Simulation summary

crystal; system; theory; remark; lower limit of log10 of the uptake rate on W(110) over that on HfO2 (150 °C); lower limit of log10 of the uptake rate on W(110) over that on HfO2 (250 °C); lower limit of log10 of the uptake rate on W(110) over that on HfO2 (350 °C); upper limit of log10 of the uptake rate on W(110) over that on HfO2 (150 °C); upper limit of log10 of the uptake rate on W(110) over that on HfO2 (250 °C); upper limit of log10 of the uptake rate on W(110) over that on HfO2 (350 °C)
clean W(110) vs. amorphous HfO2 with 6.7 OH/nm²; "initial uptake of tetrakis(dimethylamido)hafnium after the inhibitor butanal (100 Pa; a layer with a one-molecule gap in each cell wherever it stays), 10 Pa precursor partial pressure"; transition-state theory on r2SCAN+rVV10 (no better than guessing on published processes); "this method missed its lab check on sticking probabilities; first steps on ideal surfaces, not a film's selectivity; one patch of a glass that a learned potential made; the limits are for a further step that takes 1 s or no time; this approach missed its lab check on selectivity; uptake on HfO2 is rough; uptake on W(110) may be too high"; -4.1; -5.4; -6.2; -1.2; -3.0; -4.3